First-principles data

The (101) surface of CsRh2As2 (I4/mmm) (7.7 Å film) was studied in GGA-PBEsol, where its WF equals 3.92 eV. Within r²SCAN, the (100) surface of LaAuN (P4/nmm) (7.3 Å film) is found to have a WF of 2.98 eV. A sheet of PbCN2 (Pnma) (2 layers) was studied in MS1, where its electron affinity (EA) equals 2.41 eV. Within PET-OMat-S+D3(BJ) (machine-learned potential), rhombohedral MgHgS2 (R-3m) is found to have a lowest zone-centre optic mode frequency (negative when imaginary) of 73.38 cm⁻¹. Cd substituting for Al (12-fold site) in tetragonal CoAg2Al2 (I4mm) (1 out of 10) was studied in GGA-PBEsol (remark: doubtful), where its net μ_spin per cell equals 0.000 μB. Within GGA-PBEsol, a neutral vacancy on the Ag sublattice in tetragonal Ag2CuTiS4 (I-42m) (supercell of 40 atoms) (remark: doubtful: the average over energy may be far from the value at the Fermi level itself, and can even change the other way) is found to have a DOS within ~0.4 eV of EF of 0.589 states/eV per atom. Within GGA-PBEsol, the (1 0 0) tetragonal potassium tetrahydridoborate surface (P42/nmc) (11.6-Å-thick slab) is found to have a surface energy per unit area of 0.23 J m-2. Within r²SCAN, a neutral Ni-on-As antisite defect in orthorhombic NiSbAs (Pmn21) (supercell of 24 atoms) is found to have an avg. 1NN radial relaxation around the defect (+ outward, − inward) of -0.028 angstrom and a largest displacement of a host atom of 0.417 angstrom.